DFT results

At the r²SCAN level, orthorhombic lanthanum tin oxide (La₂SnO₅) in Pnma, #62 shows an incompressibility of 124 GPa.

At the r²SCAN level, orthorhombic Pd₂PtCd₂In intermetallic in Pmc2₁, #26 shows an incompressibility of 137 GPa.

According to r2SCAN+rVV10, InBi9Sb2 in P-3m1 has an incompressibility of 52 GPa.

According to r2SCAN+U, monoclinic neodymium nickel tantalum oxide (Nd₃Ni₂Ta₃O₁₄) in C2, #5 has an incompressibility of 178 GPa.

According to GGA-PBEsol, TbThSe2 in R-3m has an incompressibility of 99 GPa.

At the r2SCAN+rVV10 level, rhombohedral Ba₄Bi₂CdZnO₁₂ in R-3m, #166 shows an incompressibility of 118 GPa.

At the r²SCAN level, orthorhombic TlBaAlTa₂Si₂O₁₂ in P2₁2₁2₁, #19 shows an incompressibility of 87 GPa.

According to r²SCAN, rhombohedral RuBO₃ in R-3c, #167 has an incompressibility of 229 GPa.

At the r²SCAN level, ThNiSi in P63/mmc shows an incompressibility of 128 GPa.

According to r²SCAN, cubic ZrTiFe₄ intermetallic in F-43m, #216 has an incompressibility of 142 GPa.

According to r²SCAN, KNaSb2O6 in R-3 has an incompressibility of 80 GPa.

At the r2SCAN+U level, monoclinic calcium molybdenum oxide (Ca₃Mo₂O₇) in Cc, #9 shows an incompressibility of 155 GPa.